Compound	System	Theory	Remark	Result
a-HfO₂ with an OH site density of 6.7 sites/nm²	reaction [C4H7O2]* + HfCp(NMe2)3 → NMe2* + [C4H7O2]Hf(C5H5)(NMe2)2* (HfCp(NMe2)3 = (cyclopentadienyl)tris(dimethylamido)hafnium) at a full inhibitor layer of butanoic acid (bound by nPrCOOH + OH* → C4H7O2* + H2O; 5.0 per nm²), 1.19 nm² cell	optB88-vdW//r2SCAN+rVV10	not checked against measurements; from a constrained structure, not a true saddle; one patch of a glass that a learned potential made	transition-state energy (relative to the separated reactants) 3.13 eV; activation barrier (from the adsorbed state) 4.20 eV
bare (0001) face of ruthenium	reaction AlMe2(OiPr) → AlMe(OiPr)* + Me* (AlMe2(OiPr) = isopropoxodimethylaluminium) at a full inhibitor layer of acetic acid (bound by AcOH → C2H3O2* + ½ H2; 7.6 per nm²), less one molecule per cell,, 1.57 nm² cell	rev-vdW-DF2//r2SCAN+rVV10	not checked against measurements; from a constrained structure, not a true saddle	transition-state energy (relative to the separated reactants) 0.12 eV; activation barrier (from the adsorbed state) 0.85 eV
a-SiO₂ with an OH site density of 4.1 sites/nm²	reaction O-[C6H12BO2]* + MoCl5 → O-MoCl4* + [C6H12BO2]Cl at a full inhibitor layer of pinacolborane (bound by HBpin + H* → BC6H12O2* + H2; 2.8 per nm²), less one molecule per cell,, 1.45 nm² cell	r2SCAN+rVV10	not checked against measurements; one patch of a glass that a learned potential made; the slab has a lower form	transition-state energy (relative to the separated reactants) 1.13 eV; activation barrier (from the adsorbed state) 1.88 eV; reaction energy (from the separated reactants to the adsorbed products) 0.23 eV; reaction energy (from the separated reactants to the separated products) 0.94 eV
bare (110) face of tungsten	reaction HfCp2Me2 → Hf(C5H5)2Me* + Me* (HfCp2Me2 = bis(cyclopentadienyl)dimethylhafnium) at a full inhibitor layer of aniline (bound by aniline → C6H6N* + ½ H2; 2.0 per nm²), 1.48 nm² cell	r2SCAN+rVV10	not checked against measurements; from a constrained structure, not a true saddle	transition-state energy (relative to the separated reactants) 0.61 eV; activation barrier (from the adsorbed state) 1.61 eV; shift of the transition-state energy by the inhibitor (inhibited less uninhibited surface, each at its best site) 3.01 eV
a-Al₂O₃ with an OH site density of 7.2 sites/nm²	reaction O-H* + MoOF4 → O-MoOF3* + HF at a full inhibitor layer of acetic acid (bound by AcOH + OH* → C2H3O2* + H2O; 5.4 per nm²), less one molecule per cell,, 1.11 nm² cell	r2SCAN+rVV10	not checked against measurements; one patch of a glass that a learned potential made; the reference layer relaxed to a lower form; the slab has a lower form	transition-state energy (relative to the separated reactants) 0.48 eV; activation barrier (from the adsorbed state) 1.51 eV; shift of the transition-state energy by the inhibitor (inhibited less uninhibited surface, each at its best site) 1.81 eV; reaction energy (from the separated reactants to the adsorbed products) -0.01 eV; reaction energy (from the separated reactants to the separated products) -0.14 eV
TiN(100) (clean surface)	reaction Mo(NtBu)2(NMe2)2 → Mo(NtBu)2(NMe2)* + NMe2* (Mo(NtBu)2(NMe2)2 = bis(tert-butylimido)bis(dimethylamido)molybdenum) at a full inhibitor layer of bis(dimethylamino)dimethylsilane (bound by SiMe2(NMe2)2 → SiC4H12N* + C2H6N*; 1.1 per nm²), 1.78 nm² cell	rev-vdW-DF2//r2SCAN+rVV10	not checked against measurements	transition-state energy (relative to the separated reactants) 0.88 eV; activation barrier (from the adsorbed state) 1.59 eV; shift of the transition-state energy by the inhibitor (inhibited less uninhibited surface, each at its best site) 3.06 eV
amorphous Si3N4 with 4.3 NH2 and 4.3 NH per nm²	reaction N-H* + HfCp(NMe2)3 → N-Hf(C5H5)(NMe2)2* + HNMe2 (HfCp(NMe2)3 = (cyclopentadienyl)tris(dimethylamido)hafnium) at a full inhibitor layer of butanal (bound by butanal → C4H8O*; 0.9 per nm²), 1.16 nm² cell	r2SCAN+rVV10	not checked against measurements; its edge-sharing tetrahedra may be unusually reactive; one patch of a glass that a learned potential made; the slab has a lower form	transition-state energy (relative to the separated reactants) -0.40 eV; activation barrier (from the adsorbed state) 0.78 eV; shift of the transition-state energy by the inhibitor (inhibited less uninhibited surface, each at its best site) 0.08 eV; reaction energy (from the separated reactants to the adsorbed products) -0.95 eV; reaction energy (from the separated reactants to the separated products) -0.72 eV
molybdenum (110) surface with an ordered (2×1) oxygen adlayer in three-fold hollows at half-monolayer coverage	reaction Ru(dmbd)(CO)3 → Ru(dmbd)(CO)2* + CO* (Ru(dmbd)(CO)3 = tricarbonyl(2,3-dimethylbutadiene)ruthenium), 1.12 nm² cell	rev-vdW-DF2//r2SCAN+rVV10	r2SCAN+rVV10 missed its lab check on barriers	transition-state energy (relative to the separated reactants) -1.76 eV
porous OSG (SiCOH) network of composition Si₂₇C₁₈O₄₅H₅₄ with three Si atoms for every two methyl groups	reaction Si-CH3 + H2 → Si-H + CH4 of one molecule with one Si-CH3 bond, at one 1.83 Å bond picked as typical, with the attacked Si bonded to 3 O and 1 C, and the leaving C to 3 H and 1 Si at angles of 110°, 110° and 112° to the bond	rev-vdW-DF2 on r2SCAN+rVV10 geometries	barely checked against measurements; the glass is a bond-switching model; other bonds change too; probably about 0.2 eV too low, to judge by coupled cluster on molecules	transition-state energy (relative to the free gas and the empty glass) 2.94 eV; activation barrier (from the molecule's lowest state beside the bond) 3.04 eV
hydroxylated m-ZrO₂(-111) with 4.5 × 10¹⁴ bridging OH/cm²	reaction [C4H9S]* + Ru(tmm)(CO)3 → [C4H9S]Ru(tmm)(CO)2* + CO (Ru(tmm)(CO)3 = tricarbonyl(trimethylenemethane)ruthenium) at a full inhibitor layer of butanethiol (bound by BuSH + OH* → C4H9S* + H2O; 3.0 per nm²), 1.33 nm² cell	ωB97M-V//r2SCAN+rVV10	not checked against measurements; an unconfirmed saddle	transition-state energy (relative to the separated reactants) 0.84 eV; activation barrier (from the adsorbed state) 1.85 eV
non-crystalline SiBCN with 8 atom % H (represented by Si₂₈B₂₄N₅₄C₈H₁₀)	reaction B-N + H2O → B-OH + H-N of one molecule with one B-N bond, at one 1.43 Å bond picked as typical, with the attacked B bonded to 3 N, and the leaving N to 3 B at angles of 111° and 123° to the bond	r2SCAN+rVV10	barely checked against measurements; the glass is a bond-switching model; this glass's gap and easiest reactions may be those of defects; probably about 0.2 eV too low, to judge by coupled cluster on molecules; the attacked bond doesn't fully break	transition-state energy (relative to the free gas and the empty glass) 0.91 eV; activation barrier (from the molecule's lowest state beside the bond) 1.64 eV
fluorosilicate glass (SiOF) with 7% F (modelled as Si36F8O68)	reaction Si-F + HCl → Si-Cl + HF of one molecule with one Si-F bond, at one 1.58 Å bond picked for a low transition state, with the attacked Si bonded to F at 1.58, O at 1.61, O at 1.61 and O at 1.61 Å, and the leaving F to 1 Si	r2SCAN on r2SCAN+rVV10 geometries	barely checked against measurements; the glass is a bond-switching model; probably about 0.2 eV too low, to judge by coupled cluster on molecules	transition-state energy (relative to the free gas and the empty glass) 1.66 eV; activation barrier (from the molecule's lowest state beside the bond) 1.83 eV
H₁₂Si₁₀₈ model of a-Si:H with 10% H	reaction Si-H + H2 → Si-H + H2 of one molecule with one Si-H bond, lowest found in a search over such bonds	r2SCAN+rVV10	barely checked against measurements; a learned potential made the glass; some cells of the glass have a lower form; probably about 0.2 eV too low, to judge by coupled cluster on molecules; a higher saddle may lie on the way	transition-state energy (relative to the free gas and the empty glass) 1.89 eV
bare (0001) face of cobalt	reaction [C2H3O2]* + MoCl5 → Cl* + [C2H3O2]MoCl4* at a full inhibitor layer of acetic acid (bound by AcOH → C2H3O2* + ½ H2; 6.8 per nm²), 1.47 nm² cell	r2SCAN+rVV10	not checked against measurements; an unconfirmed saddle	transition-state energy (relative to the separated reactants) 0.02 eV
a-TiO₂ with an OH site density of 4.1 sites/nm²	reaction O-[C4H12NSi]* + HfCl4 → O-HfCl3* + [C4H12NSi]Cl* at a full inhibitor layer of bis(dimethylamino)dimethylsilane (bound by SiMe2(NMe2)2 + H* → SiC4H12N* + C2H7N; 2.0 per nm²), less one molecule per cell,, 1.46 nm² cell	HSE06-D3(BJ)//r2SCAN+rVV10	not checked against measurements; a higher saddle may lie on the way; one patch of a glass that a learned potential made	transition-state energy (relative to the separated reactants) -0.39 eV; activation barrier (from the adsorbed state) 1.66 eV
bare Cu(111)	reaction Ru(EtCp)2 → C14H17Ru* + H* (by C-H scission; Ru(EtCp)2 = bis(ethylcyclopentadienyl)ruthenium) at a full inhibitor layer of hexafluoroacetylacetone (enol) (bound by Hhfac → C5HO2F6* + ½ H2; 2.7 per nm²), 1.48 nm² cell	rev-vdW-DF2//r2SCAN+rVV10	not checked against measurements; the inhibitors move aside, over an unknown barrier	transition-state energy (relative to the separated reactants) 1.22 eV; activation barrier (from the adsorbed state) 1.66 eV; shift of the transition-state energy by the inhibitor (inhibited less uninhibited surface, each at its best site) 0.88 eV; reaction energy (from the separated reactants to the adsorbed products) 0.72 eV
clean C54-TiSi₂(001)	reaction MoCl5 → MoCl4* + Cl* at a full inhibitor layer of aniline (bound by aniline → C6H6N* + H*; 4.5 per nm²), less one molecule per cell,, 1.57 nm² cell	optB88-vdW//r2SCAN+rVV10	not checked against measurements; from a constrained structure, not a true saddle; the inhibitors move aside, over an unknown barrier; the slab has a lower form	transition-state energy (relative to the separated reactants) -2.18 eV; activation barrier (from the adsorbed state) 0.13 eV; shift of the transition-state energy by the inhibitor (inhibited less uninhibited surface, each at its best site) 4.61 eV
a-Si₂N₂O	reaction Si-O + HCl → Si-Cl + H-O of one molecule with one Si-O bond, at one 1.64 Å bond picked as typical, with the attacked Si bonded to 1 O and 3 N, and the leaving O to 2 Si at an angle of 126° to the bond	PBE0-D3(BJ) on r2SCAN+rVV10 geometries	barely checked against measurements; a learned potential made the glass; probably about 0.2 eV too low, to judge by coupled cluster on molecules	transition-state energy (relative to the free gas and the empty glass) 2.83 eV; activation barrier (from the molecule's lowest state beside the bond) 2.91 eV